Calculated properties

Crystal	Space group	System	Functional	Remark	Result
BaGaRh2	R-3m	-	GGA-PBEsol	-	incompressibility 76 GPa
GaGeMn	P4/nmm	uniaxial [100] strain of -2.4%	HSE	-	calculated energy band gap 0.0 eV
BiLaO6Sc2	Imm2	-	SevenNet-0+D3(BJ) (machine-learned potential)	-	formation enthalpy -3.1 eV per atom
Ge2Si2TaW	Cm	-	optB88-vdW	doubtful: it includes the strain energy of another functional's geometry	formation enthalpy -0.1 eV per atom
CrB-type VB	Cmcm	-1.2% biaxial strain in the (100) plane	GGA-PBEsol	-	lowest zone-centre optic mode frequency (negative when imaginary) 297.7 1/cm
ordered Ti2Ge0.5Si0.5	I422	-	RPA@r²SCAN	-	formation enthalpy -0.6 eV per atom
InTaO4	Cmmm	on the lattice of GaTaO4	GGA-PBEsol	-	calculated energy band gap 2.8 eV
Ba2FLaO3	P4/nmm	-	r²SCAN	-	calculated energy band gap 2.9 eV
AsBaBeH	P3m1	-	PBEsol+D3(BJ)	-	formation enthalpy -0.8 eV per atom
C2FeN2S2	C2/m	uniaxial [100] strain of +1.5%	r²SCAN+rVV10	not the ground state	lowest zone-centre optic mode frequency (negative when imaginary) 125.5 1/cm
germanium carbide	Ama2	-	AM05	doubtful: it includes the strain energy of another functional's geometry	formation enthalpy 0.8 eV per atom
nitrogen	P42/mnm	P = 1 GPa	rVV10	doubtful: two programs disagree under rVV10	average volume per atom 17 Å^3/atom
Fe3CoNi2	Pmmm	-	GGA-PBEsol	-	lowest zone-centre optic mode frequency (negative when imaginary) 92.46 1/cm
scandium tantalate	I41/a	-	evGW@r²SCAN	-	calculated energy band gap 6.4 eV
wurtzite-derived Mg2SbN3	Cmc21	-	HSE	-	calculated direct band gap 2.717 eV
B2Rh	Pmmn	-	r²SCAN	-	average volume per atom 9 Å^3/atom